Calculated properties

formula, symmetry, theory, lattice parameter a [angstrom], unit-cell parameter b [angstrom], unit-cell parameter c [angstrom], D_calc [g cm⁻³], average distance from each atom to its closest neighbor [angstrom]
orthorhombic In2GaPAs2, "Imm2, no. 44", PBEsol, 4.132, 12.48, 5.887, 5.255, 2.474